DFT results

BaSr2Ag in Cmcm | DFT (r2SCAN) | electric field gradient Vzz at Ba -5.36 ×10²¹ V/m² | η of the EFG at Ba 0.48 | unsigned quadrupole coupling constant (QCC) of Ba 30.6 MHz | highest NQR transition frequency for Ba 15.9 MHz | electric field gradient Vzz at Sr 1.05 ×10²¹ V/m² | η of the EFG at Sr 0.40
TaPt6Cu5 in Cmmm | DFT (r2SCAN) | electric field gradient Vzz at Ta -12.0 ×10²¹ V/m² | η of the EFG at Ta 0.28 | unsigned quadrupole coupling constant (QCC) of Ta 916 MHz | highest NQR transition frequency for Ta 195 MHz
Y8As3PTe4 in R-3m | r2SCAN+rVV10 | electric field gradient Vzz at As 0.69 ×10²¹ V/m² | η of the EFG at As 0.53 | unsigned quadrupole coupling constant (QCC) of As 5.17 MHz | highest NQR transition frequency for As 2.71 MHz | electric field gradient Vzz at P 0.33 ×10²¹ V/m² | η of the EFG at P 0.00
Ac2CoRhO6 in P2_1/c | r2SCAN+U | electric field gradient Vzz at Ac 18.3 ×10²¹ V/m² | η of the EFG at Ac 0.99